Simulation summary

1. Ti2InC MAX phase, (11-20) facet, film thickness 6.2 Å: PBEsol density of states within about 0.2 eV of the Fermi level 0.860 states/eV per atom
2. Au, (111) facet, film thickness 9.3 Å: PBE+SOC density of states within about 0.2 eV of the Fermi level 0.318 states/eV per atom
3. face-centered tetragonal In, (001) facet, film thickness 20.2 Å: r²SCAN (remark: doubtful) density of states within about 0.2 eV of the Fermi level 0.399 states/eV per atom
4. rammelsbergite (NiAs2): PBE density of states within about 0.2 eV of the Fermi level 0.404 states/eV per atom
5. TiNbN2 in I41/amd, (001) facet, film thickness 4.3 Å: LDA density of states within about 0.2 eV of the Fermi level 0.735 states/eV per atom
6. TiN, (001) facet, film thickness 18.9 Å: PBE density of states within about 0.2 eV of the Fermi level 0.390 states/eV per atom
7. Sc2VN3 in P-3m1, (10-10) facet, film thickness 5.2 Å: PBE density of states within about 0.2 eV of the Fermi level 0.542 states/eV per atom
8. YRu2P2 in I4/mmm, (100) facet, film thickness 4.0 Å: PBEsol density of states within about 0.2 eV of the Fermi level 0.753 states/eV per atom
9. WC-type NbN in P-6m2, (11-20) facet, film thickness 8.9 Å: PBEsol density of states within about 0.2 eV of the Fermi level 0.536 states/eV per atom
10. hcp Tc in P63/mmc, (0001) surface, 4.4 Å film: PBE density of states within about 0.2 eV of the Fermi level 1.131 states/eV per atom
11. Ti2Ag in I4/mmm, (110) facet, film thickness 16.1 Å: LDA density of states within about 0.2 eV of the Fermi level 1.201 states/eV per atom
12. Si2C in C2221, (010) surface, 3.7 Å film: PBE density of states within about 0.2 eV of the Fermi level 0.420 states/eV per atom
13. FeB-type HfSi, (100) facet, film thickness 17.1 Å: PBEsol density of states within about 0.2 eV of the Fermi level 0.480 states/eV per atom
14. TiW6 in C2/m: LDA density of states within about 0.2 eV of the Fermi level 0.486 states/eV per atom
15. CoNiAl2 in P4/mmm, (110) facet, film thickness 8.0 Å: RPBE density of states within about 0.2 eV of the Fermi level 0.631 states/eV per atom
16. W, (111) facet, film thickness 3.6 Å: WC density of states within about 0.2 eV of the Fermi level 1.763 states/eV per atom
17. Li6AgZn in R-3m, (10-10) surface, 5.2 Å film: r²SCAN (remark: doubtful) density of states within about 0.2 eV of the Fermi level 0.428 states/eV per atom
18. Pd2GeSi in Pmn21: LDA density of states within about 0.2 eV of the Fermi level 0.246 states/eV per atom
19. IrCu in P-6m2, (11-20) facet, film thickness 6.6 Å: WC density of states within about 0.2 eV of the Fermi level 1.251 states/eV per atom
20. CoRhAl2 in P4/mmm, (110) facet, film thickness 6.2 Å: r²SCAN+rVV10 density of states within about 0.2 eV of the Fermi level 0.355 states/eV per atom, spin polarisation near the Fermi level -16.07 %, largest spin moment on one atom 1.080 μB
21. HfTe2 in P-3m1, sheet, 5 layers: r²SCAN density of states within about 0.2 eV of the Fermi level 0.222 states/eV per atom
22. rock-salt ZrN in Fm-3m: PBE density of states within about 0.2 eV of the Fermi level 0.334 states/eV per atom, mean Fermi velocity 10.16 10⁵ m/s
23. NbNBr in P3m1: LDA density of states within about 0.2 eV of the Fermi level 1.063 states/eV per atom, mean Fermi velocity 2.192 10⁵ m/s
24. β′-AgCd, (110) facet, film thickness 7.0 Å: PBEsol (remark: doubtful) density of states within about 0.2 eV of the Fermi level 0.369 states/eV per atom